According to DFT (r2SCAN), AgAu2Ca4Pd [R-3m] has a volume of 23.3 Å^3/atom. According to DFT (r2SCAN), HgMg3S4 [Pmn2_1] has a Bader partial charge averaged over Mg sites of 1.68 e, a Bader partial charge averaged over Hg sites of 0.60 e and a Bader partial charge averaged over S sites of -1.41 e. At the DFT (r2SCAN) level, AgAuInSr [R3m] shows a plasma frequency ω_p of 5.83 eV, a root-mean-square Fermi velocity of 8.73 ×10⁵ m/s, a ρ_0 × λ of 13.4 ×10⁻¹⁶ Ω m², a minimum plasma frequency of 4.12 eV, a largest principal plasma frequency of 6.52 eV and a ρ_0λ along the best axis of 11.3 ×10⁻¹⁶ Ω m². According to DFT (r2SCAN), Al9BaRh2 [P6/mmm] has a shortest Rh–Al bond length of 2.33 Å and a shortest Ba–Al bond length of 3.61 Å. According to DFT (r2SCAN), Ag2Mg3Zn7 [R-3m] (remark: metallic, and in good metals electrons carry most of the heat) has a ratio of bulk to shear moduli (K/G) of 1.80, a v_l of 4.76 km/s, a transverse acoustic velocity of 2.69 km/s, a Debye-averaged speed of sound of 2.99 km/s, a Debye temperature (Θ_D) of 350 K and a minimum lattice thermal conductivity of 0.87 W/m·K. At the hybrid DFT (HSE06) level, Mn2NbO8Pa [P1] shows a maximum absolute site-projected moment within Mn spheres of 3.27 Bohr magnetons. According to r2SCAN+rVV10, Mg(NH3)2Cl2 [Imma] has a stiffness coefficient c11 of 55.8 GPa, a stiffness coefficient c12 of 13.9 GPa, a stiffness coefficient c13 of 17.4 GPa, a stiffness coefficient c22 of 33.2 GPa, a stiffness coefficient c23 of 20.6 GPa and a stiffness coefficient c33 of 34.2 GPa. At the r2SCAN+rVV10 level, Cs2MnS4Ta [Fddd] shows a distance to the convex hull of 88 meV per atom, an atomisation energy per atom of 4.55 eV/atom, a D_calc of 4.26 g/cc and a spin-orbit-corrected formation energy per atom of -1.337 eV/atom.